When RbAuO(O2) [C2/c, #15] is calculated with r²SCAN, the energy of formation is -0.63 eV per atom.

When KRuF4 [P21/c, #14] is calculated with r²SCAN, the spin polarisation of a current along its best direction is 0.0 %, the largest altermagnetic splitting is 0.00 eV, the mean altermagnetic splitting is 0.000 eV and the lead of the best altermagnetic order over the best other is -8.4 meV per magnetic atom.

We ran GGA-PBE on Sc6RuTe2 [P-62m] and found that its energy of formation is -0.72 eV per atom.

We ran HSE06 on TlTaO4 [Pnc2] and found that its calculated band gap is 3.30 eV.

We ran r2SCANh on LiMgP7 [P213] and found that its calculated band gap is 2.05 eV.

When TlRe3Se5 [P-1] is calculated with r2SCAN+rVV10, the energy of formation is -0.41 eV per atom.

When Na5LiBi2 [P-6m2] is calculated with r2SCAN+rVV10, the net moment is 0.00 μB per atom.

When rubidium polyphosphate (RbPO3) [Pbcm, #57] is calculated with r²SCAN, the density is 3.50 g/cm³, the energy above competing phases is 36 meV/atom and the cohesive energy is 4.94 eV/atom.